Task: estimate the r2SCAN+rVV10 result for La8P3S5 in R-3m.
Answer: ε′(633 nm) 2.1 and imaginary part of the dielectric function at 633 nm 1.1